Computed values

NbSeSI2 (P-1), ultrathin sheet, 1-layer slab by optB88-vdW -> effective mass of electrons 0.96 m_0
MnNiSn (F-43m) by DFT-PBEsol -> N(E) within ~0.2 eV of E_F 0.560 states/eV per atom, Fermi velocity averaged over the Fermi surface 4.768 10⁵ m/s, spin polarization P close to the Fermi level 9.98 %, polycrystalline shear modulus in the Voigt-Reuss-Hill approximation 44.43 GPa, Hill-averaged Young's modulus 117.7 GPa, elastic tensor component C11 170.7 GPa
Y3Sc2InN6 (Cmmm), (010) surface plane, 21.3 Å thick film by DFT (r2SCAN) -> E_vac − E_VBM 3.51 eV
Ti5NiGa4 (P4/mmm) by hybrid DFT (HSE06) -> calculated VBM–CBM gap 0.00 eV
NbW2Mo3 (Cmmm), (010) surface plane, 9.5 Å thick film by HSE12s+SOC -> workfunction 3.76 eV
HfZrMoRh (P4mm), neutral Mo vacancy, 32 atoms per supercell by DFT (r2SCAN) -> N(E) within ~0.4 eV of E_F 0.836 states/eV per atom
Mg2PdAl (P63/mmc), (0001) surface plane, 8.6 Å thick film by DFT (r2SCAN) -> average nearest-neighbor distance ⟨d_NN⟩ 2.675 angstrom, film thickness t from the outermost nuclear positions 7.009 angstrom, minimum interatomic distance 2.533 angstrom
Sr2CuFeO3S (P4/nmm), (100) surface plane, 9.6 Å thick film by HSE03 -> maximum local spin moment 4.046 μ_B